The reaction ZrCp(NMe2)3 → Zr(C5H5)(NMe2)2* + NMe2* (ZrCp(NMe2)3 = (cyclopentadienyl)tris(dimethylamido)zirconium) at a full inhibitor layer of (dimethylamino)trimethylsilane (bound by SiMe3(NMe2) → SiC5H14N* + ½ H2; 2.0 per nm²) on bare W(110) surface (1.48 nm² surface unit cell) was studied in r²SCAN+rVV10 (remark: an unconfirmed saddle; the inhibitors move aside, over an unknown barrier), where its Bader charge of the reacting W atom at the transition state equals 0.25 e, its Bader charge of the reacting Zr atom at the transition state equals 2.17 e and its Bader charge of the reacting N atom at the transition state equals -1.18 e.